Computed values

Mg₂Cd₂Te₃S (space group Cm) by MACE-MPA-0+D3(BJ) (machine-learned potential) => G_VRH 12.78 GPa, aggregate Young's modulus Y (VRH) 34.89 GPa, highest Γ-point phonon frequency of the simulation cell 326.6 cm⁻¹, alloy formation enthalpy from the Cm parent compounds MgCdTe₂ and MgCdS₂ 17.84 meV per atom, Poisson's ratio (Voigt–Reuss–Hill average) 0.365, longitudinal sound velocity vl (polycrystalline) 3.632 km/s
Sn₃Se₃S, neutral selenium antisite on the tin site (Se_Sn) (next to 2 S and 2 Se) in a sheet, 28-atom supercell by WC => computed HOMO-LUMO energy gap ΔEHL 0.101 eV
AlGaBi₂O₈ (space group Immm) by MACE-MPA-0 (machine-learned potential) => vt (polycrystal) 3.269 km/s, Debye temperature from elastic wave velocities 473.3 K
TiAl3-type Pd3In (space group I4/mmm), Ca substituting for Pd (site 2 of 2), 1 in 24 by r2SCAN meta-GGA => substitution energy -0.25 eV
CuRhF6 (space group P-31c) by HSE06 hybrid DFT => formation enthalpy -1.64 eV/atom
LaScHfPt₂ (space group I4̄m2), zirconium replacing hafnium (Zr_Hf), 11.1% Zr doping by r2SCAN meta-GGA => N(E) within ~0.4 eV of EF 0.824 states/eV per atom
Sc₂Sb₂Se₃Te₃, 2D sheet by LAK (remark: doubtful) => EA 3.90 eV
W₂SnTe₂S₂Se₂, 2D sheet by r2SCAN meta-GGA => N(E) within ~0.4 eV of EF 0.300 states/eV per atom
Na₅AsO₄Te (space group P4/nmm) by DFT (PBEsol) => orientationally averaged electronic relative permittivity εr,∞ 3.129, directionally averaged long-wavelength refractive index 1.769, ne − no 0.003
CaGeTe₂ (space group R3̄m), antimony replacing tellurium (Sb_Te), 1 of 14 replaced by DFT-LDA (remark: doubtful: it includes the strain energy of another functional's geometry) => substitution energy 1.52 eV
half-Heusler MgPdSb (space group F-43m), (110) surface, 15.5 Å film by r2SCAN+SOC (remark: doubtful) => N(E) within ~0.2 eV of EF 0.411 states/eV per atom
Ta₃Al₂ (space group P4/mbm), (100) slab, t_film = 6.9 Å by HSE06 hybrid DFT => computed bandgap energy 0.00 eV
B2 YZn (space group Pm-3m) by SCAN => computed bandgap energy 0.00 eV [expt.: band gap = 0 eV (a metal, no gap)]
Y₂PbTe₄ (space group P1̄), neutral tellurium vacancy (V_Te) (4-fold site), 35-atom supercell by DFT (PBEsol) => average outward relaxation of the first-neighbor shell around the defect 0.105 angstrom, maximum atomic displacement in the host lattice 0.222 angstrom
kotulskite (palladium monotelluride) (space group P6₃/mmc), (101̄0) slab, t_film = 14.4 Å by WC => N(E) within ~0.2 eV of EF 0.492 states/eV per atom
La₃Cu (space group Imm2), (100) slab, t_film = 5.4 Å by DFT (PBEsol) => surface energy σ 0.99 J/m2
AgZn2AlSe4 (space group I-42m), (100) surface, 8.6 Å film by SevenNet-l3i5 (machine-learned potential) => surface energy σ 0.54 J/m2
Cs₂NaMnH₆ (space group P3̄m1) by MACE-MPA-0 (machine-learned potential) => formation enthalpy -0.21 eV/atom
MnCo₄ (space group I4/m) by optPBE-vdW (remark: doubtful: it includes the strain energy of another functional's geometry) => formation enthalpy 0.09 eV/atom
LaRhAsF (space group P4/nmm), (101) slab, t_film = 10.9 Å by DFT (PBEsol) => surface energy σ 1.22 J/m2
Sn3Ge8C3 (space group Cm), neutral Ge interstitial, 42-atom cell by HSE06 hybrid DFT => N(E) within ~0.4 eV of EF 0.140 states/eV per atom
CaInGaF₆ (space group P312) by SevenNet-0 (machine-learned potential) => formation enthalpy -2.81 eV/atom
lithium permanganate (space group Cmcm), chromium replacing manganese (Cr_Mn), 16.7% Cr doping by HSE06 hybrid DFT => computed width of the largest electronic gap close to EF 2.098 eV, computed HOMO-LUMO energy gap ΔEHL 2.098 eV, total magnetic moment per cell 1 Bohr magnetons, highest spin magnetic moment among all atomic sites 0.538 Bohr magnetons
SrCoAsO6 (space group P312), (11-20) surface, 9.7 Å film by GAM => EA 6.29 eV
La₂CuSi (space group R3m) by PET-OMAD-S (machine-learned potential) (remark: doubtful: it relaxed to a cell whose proportions differ from the given one's by over 8%) => atomic volume 21.7 A^3/atom
yttrium bromide, neutral bromine antisite on the yttrium site (Br_Y) in a sheet, 32-atom supercell by HSE06 hybrid DFT => EA 6.80 eV
TaW₅Mo₄ (space group P4/mmm), (110) slab, t_film = 6.7 Å by r2SCAN meta-GGA => N(E) within ~0.2 eV of EF 0.921 states/eV per atom
Sr₂SnI₆ (space group C2/m) by DFT-LDA => computed minimum direct band gap 2.515 eV
CsCoC4O4 (space group I-4), neutral Co vacancy, 40-atom cell by r2SCAN+rVV10 (remark: doubtful: the cell isn't fully relaxed) => total magnetic moment per cell 1 Bohr magnetons, highest spin magnetic moment among all atomic sites 0.040 Bohr magnetons
In4AsSb3 (space group C2/m) by DFT (PBEsol) => frequency of the lowest Γ-point optical mode (negative values denote imaginary frequencies) 50.17 cm⁻¹
Mg7ZnO8 (space group P4/mmm), neutral Mg vacancy (site 4 of 4), 32-atom cell, from the pure elements by r2SCAN meta-GGA => formation energy 8.25 eV
Hf₄CuZn₃ (space group P4/mmm), (110) slab, t_film = 11.4 Å by r2SCAN meta-GGA => average nearest-neighbor distance 2.788 angstrom, film thickness t from the outermost nuclear positions 9.353 angstrom, minimum interatomic distance 2.650 angstrom